Computed values

Q: What does r2SCAN+rVV10 give for the reaction OH* + APTES → C9H22NO3Si* + H2O (APTES = (3-aminopropyl)triethoxysilane) on amorphous Al2O3 with 7.2 OH per nm² (1.11 nm² cell) (remark: one patch of a glass that a learned potential made; the slab has a lower form)?
A: The length of the new Al-N bond in the product is 1.79 Å.

Q: What does r2SCAN+rVV10 give for the reaction N-AlEt2* + NH3 → N-AlEt(NH2)* + C2H6 (co-reactant's ligand exchange; following N-H* + AlEt3 → N-AlEt2* + C2H6; the grafted Al is bonded to one N and one NH2 of the surface) on AlN(10-10) with Al-NH2 and N-H surface groups, one on each top Al and N atom (surface supercell of 0.93 nm²)?
A: The length of the new Al-N bond in the product is 1.80 Å.

Q: What does r2SCAN+rVV10 give for the reaction O-AlMeCl* + NH3 → O-AlCl(NH2)* + CH4 (co-reactant's ligand exchange; following O-H* + AlMe2Cl → O-AlMeCl* + CH4; the grafted Al is bonded to one O and one OH of the surface) on SiO2(101) surface (α-cristobalite) bearing 4.9 OH/nm² as single silanols (surface supercell of 1.63 nm²)?
A: The length of the new Al-N bond in the product is 1.81 Å and the length of the new H-O bond in the product is 1.00 Å.